gaseous Ba(Me-amd)2, Me-amd: N,N'-dimethylacetamidinato; PBE0-D3(BJ); total dipole moment: 0.24 D; HOMO energy level: -5.09 eV; calculated HOMO–LUMO gap: 4.45 eV; zero-point vibrational energy (ZPVE): 681.5 kJ/mol; standard absolute molar entropy, 298 K: 599 J/(mol K); harmonic ν̃ of the most intense IR band: 1573 cm-1
aqueous [Cu(C2H4N4)(H2O)5]²⁺, octahedral, doublet, ligand bound by 1 ring N, protonated at ring N; ligand, in any protonation state: 3-amino-1,2,4-triazole; B3LYP-D4/C-PCM with 12 explicit outer waters; average distance from copper to the nitrogen donor in the ligand's ring: 1.998 Å; average Cu–OH₂ bond length: 2.192 Å; number of hydrogen bonds accepted from the solute by outer-shell water molecules: 10; number of solute–outer water hydrogen bonds with the solute as acceptor: 2
HF adsorbed on F-precovered Mo(321) with 7.2 F atoms per nm², in-plane cell area 1.11 nm²; optB88-vdW//rev-vdW-DF2 (remark: the same calculation in rev-vdW-DF2 missed its lab check on clean surfaces; an adsorbed state may be short-lived); binding energy to the surface (negative if bound): -0.44 eV; adsorption energy relative to that on the clean surface (positive = destabilized): 0.11 eV
bare (0001) surface of α-Al2O3, ordered monolayer of the thiol C11H24OS (R-SH → RS* + H*, R = 11-hydroxyundecyl, H* on a surface anion), 1-molecule cell, 2.56 molecules/nm²; optB88-vdW on rev-vdW-DF2 geometries (remark: this kind of calculation missed its lab check; such changes were mostly too negative); coating-induced vacuum level shift without band bending: 0.49 eV
a shorted capacitor of tetragonal (P4mm) BaTiO3 (001) between Al(001) electrodes, 16 cation planes thick, ending in TiO2 below and BaO above, fcc Al strained to fit the film, abrupt single-domain model, polarized away from the top interface; LDA on r2SCAN+rVV10 geometries (remark: not checked against measurements; an electrode reconstructed; carriers spilled into the film in r2SCAN+rVV10, so barriers and fields reflect a pinned band edge, not the interface); electric field in the film perpendicular to the interfaces (positive in the polarisation direction): 1.0 MV/cm
gas-phase dissociation VMe4 → VMe3 + CH3; B2GP-PLYP-D3(BJ)//ωB97X-D3(BJ) (remark: not checked against measurements); 0 K bond dissociation energy: 2.34 eV
gaseous WO2(SiCl3)Cl; ωB97X-D3(BJ); permanent dipole moment: 1.64 D
α-cristobalite SiO2(101) surface with a single-silanol density of 4.9 nm⁻², reaction O-SiH2(NEt2)* + H → O-SiH(NEt2)* + H2 (hydrogen abstraction by a radical; following O-H* + SiH2(NEt2)2 → O-SiH2(NEt2)* + HNEt2; the grafted Si is bonded to one O of the surface), A = 1.63 nm² per surface cell; RPBE//r2SCAN+rVV10 (remark: not checked against measurements; no saddle was found); maximum uphill energy along the full pathway through desorption, from any state to any later one: 0.09 eV
Si–Br bond-breaking reaction in water between HF and the Si(SiH3)3–Br cluster model of halogen-etched Si, plus 2 explicit H2O, etchant conc. 1 M, proceeding associatively; ωB97M-V/SMD//B3LYP-D4 (remark: this method missed its lab check); relative electronic energy of the pre-reactive complex (separated reactants set to zero): -23.0 kJ/mol; ΔE_elec of TS1 (Si–F formation, H transfer) vs. separated reactants: -20.5 kJ/mol; electronic energy of the intermediate adduct with respect to the isolated reactants: -50.0 kJ/mol; relative electronic energy of transition state 2 (Si-Br scission and H transfer, separated reactants as zero): -19.8 kJ/mol; electronic energy of the product complex relative to the isolated reactants: -58.7 kJ/mol
gaseous CrMe, name: methylchromium; ωB97M-V//ωB97X-D3(BJ); spin multiplicity of the lowest electronic state: 6
CH3NCH adsorbed on Ni(111); optB88-vdW//rev-vdW-DF2 (remark: the same calculation in rev-vdW-DF2 missed its lab check); energy of formation from CH4(g), NH3(g) and H2(g): 1.84 eV
N_O in amorphous Ga-Zn oxide (Ga:Zn = 2:1), charge +1, as N bonded to an O, with O bonded to Zn at 1.95 Å, Ga at 1.99 Å, and N bonded to Ga at 1.91 Å, Ga at 1.94 Å, Zn at 2.09 Å; r2SCAN (remark: a learned potential made the glass); O–N bond length: 1.535 Å; highest local vibrational mode frequency of the defect (harmonic, frozen host): 754 cm-1; q_Bader of that O: -0.88 e; q_Bader of that N: -0.93 e
aqueous-phase reaction between SiF(NHSiH3)3 and H3PO4 giving SiF(NHSiH3)2(OP(O)(OH)2) and SiH3(NH2), 1 M undissociated species in pure water, implicit solvent only; PBE0-D3(BJ)/SMD//B3LYP-D4 (remark: checked against only a few measurements); reaction free energy at 25 °C: -25.2 kJ/mol
InGaZnO4 in a low-density amorphous state at 5.53 g/cm³, In atom (bonded to 5 O and 1 H; to 6 O without the defect; 1.92 Å from the defect) at an O vacancy holding two H (charge 0; as two H on metals; the missing O was bonded to 2 In and 1 Zn; nearest metals In at 2.0 Å, Zn at 2.1 Å, In at 2.1 Å, Zn at 3.6 Å and Zn at 3.6 Å); r2SCAN (remark: not checked against measurements; a learned potential made the glass; with the core hole its sign may differ); initial-state In 1s core-level binding energy shift relative to the In average in the defect-free film: 0.47 eV; ΔEB(In 1s, initial state) with respect to the same site in the defect-free cell: 0.67 eV
one extra H2O molecule (intact or dissociated into two OH groups) in amorphous In-Ga-Zn-O (In:Ga:Zn = 1:1:2), charge 0, as two hydroxyls, with O bonded to Ga at 1.88 Å, In at 2.18 Å, and O bonded to Zn at 1.99 Å, Ga at 2.06 Å, Zn at 2.09 Å; r2SCAN (remark: a learned potential made the glass); highest local vibrational mode frequency of the defect (harmonic, frozen host): 3312 cm-1; mean atoms-in-molecules (AIM) charge of that oxygen: -1.30 e
gaseous FeBr2⁺, cation of: iron dibromide; ωB97M-V//ωB97X-D3(BJ); spin multiplicity of the lowest electronic state: 6